{"compound": "NeP2", "space_group": "P-3m1", "method": "r2SCAN+D4", "elastic shear modulus [GPa]": 15, "Young's modulus E [GPa]": 36}
{"compound": "MgAlCrO4", "space_group": "Imma", "method": "HSE06", "phonon MFP at 50% of cumulative κL at room temperature from the HSE06 Boltzmann transport equation [nm]": 131.0, "τ_4ph⁻¹/τ_tot⁻¹ for heat-carrying phonons at room temperature (HSE06, Boltzmann equation) [%]": 2.1}
{"compound": "Ho4GaS3", "space_group": "Pm-3m", "method": "r2SCAN", "heat of formation [eV atom⁻¹]": -1.92}
{"compound": "Cd2Ge2AsP3", "space_group": "C2", "method": "Boltzmann equation in r2SCAN", "wave-like tunneling fraction of the lattice thermal conductivity at room temperature from the Boltzmann transport equation with r2SCAN [%]": 0.51, "max-to-min anisotropy ratio of the phonon thermal conductivity at room temperature from r²SCAN BTE calculations": 1.14, "minimum over directions of the lattice thermal conductivity κl at room temperature from r2SCAN Boltzmann transport [W/m-K]": 9.85, "average phonon linewidth-to-frequency ratio at room temperature from the Boltzmann transport equation with r2SCAN [%]": 0.83, "κl,avg (300 K, phonon BTE, r2SCAN) [W/m-K]": 10.52}
{"compound": "Sc3Sb2S", "space_group": "P-3m1", "method": "r2SCAN+rVV10", "B0 [GPa]": 81}
{"compound": "Pb4Zr3TiO12", "space_group": "P1", "method": "r2SCAN", "density [g/cc]": 7.94, "formation energy ΔEcp relative to the most competing phases [meV atom⁻¹]": 33, "cohesive energy Ec [eV atom⁻¹]": 6.00}
{"compound": "InNb3O9", "space_group": "P21/c", "method": "r2SCAN+rVV10", "net magnetic moment μ [μB per atom]": 0.00}
{"compound": "yttrium indate", "space_group": "P63cm", "method": "Boltzmann equation in r2SCAN", "wave-like tunneling fraction of the lattice thermal conductivity at room temperature from the Boltzmann transport equation with r2SCAN [%]": 4.37, "max-to-min anisotropy ratio of the phonon thermal conductivity at room temperature from r²SCAN BTE calculations": 1.10, "minimum over directions of the lattice thermal conductivity κl at room temperature from r2SCAN Boltzmann transport [W/m-K]": 12.12, "average phonon linewidth-to-frequency ratio at room temperature from the Boltzmann transport equation with r2SCAN [%]": 1.76, "κl,avg (300 K, phonon BTE, r2SCAN) [W/m-K]": 12.52}
{"compound": "lithium zinc orthogermanate", "space_group": "Pc", "system": "temperature: 300, mass of: Li, mass: 23.0", "method": "Boltzmann equation in r2SCAN, with Li's mass set to 23", "directionally averaged κL at room temperature from the r2SCAN phonon BTE with one element's mass altered [W/m-K]": 11.29, "largest principal value of the r2SCAN BTE lattice thermal conductivity tensor at room temperature with the mass of one element artificially altered [W/m-K]": 12.70, "minimum over directions of the lattice thermal conductivity κl at room temperature from r2SCAN Boltzmann transport with mass substitution on one element [W/m-K]": 10.19, "ratio of maximum to minimum directional lattice thermal conductivity at room temperature from the Boltzmann transport equation with r2SCAN and an altered atomic mass for one element": 1.25, "isotopically pure average lattice thermal conductivity at room temperature (r2SCAN, BTE, one element's mass changed) [W/m-K]": 11.66, "average phonon linewidth-to-frequency ratio at room temperature from the r2SCAN Boltzmann transport equation with the mass of one element modified [%]": 1.44}
{"compound": "Ti3Ni4Al2", "space_group": "P-3m1", "method": "phonons alone in r2SCAN, at 300 K", "r2SCAN electron mean free path at room temperature [nm]": 1.9}
{"compound": "Zn2Ge3O8", "space_group": "P4332", "system": "wavelength: 248, thickness: 2000, diameter: 80, bias: 5, gap: HSE06, bands: semilocal, electron mobility: 70", "method": "a photodiode's simulation (drift-diffusion from r2SCAN and HSE06, with an input set by hand)", "remark": "with an input set by hand", "photodiode 3 dB bandwidth [GHz]": 5.52, "quantum efficiency at a wavelength of 248 nm [%]": 100, "bandwidth-efficiency product (BEP) [GHz]": 5.52, "saturation photocurrent density [A/cm²]": 474.6}
{"compound": "Ca4PdO6", "space_group": "R-3c", "system": "element: O, hole: whole", "method": "r2SCAN, with a whole hole", "first inflection point of the O K-edge with a full core hole [eV]": 529.3, "photon energy of the first O K-edge NEXAFS peak (FCH) [eV]": 529.7, "O K-edge XANES first-peak cross section (full core hole) [Mb]": 0.878, "photon energy of the most intense O 1s NEXAFS resonance with a full core hole [eV]": 535.4}
{"compound": "Sc3PdGa3", "space_group": "C2/m", "method": "r2SCAN", "electron–phonon coupling constant times mean square phonon energy (r2SCAN, including any spin–orbit correction) [meV²]": 104, "logarithmic average phonon frequency ω_log [meV]": 14.1}
{"compound": "BaCu2As4", "space_group": "Fddd", "method": "r2SCAN", "net magnetic moment μ [μB per atom]": 0.00}
{"compound": "Ni5GaAl2", "space_group": "Cmmm", "system": "(001) face, without spin polarization", "method": "r2SCAN", "E_surf [J/m2]": 2.22}
{"compound": "disodium peroxide", "space_group": "Pm-3m", "method": "r2SCAN", "elastic shear modulus [GPa]": 22, "Young's modulus E [GPa]": 58}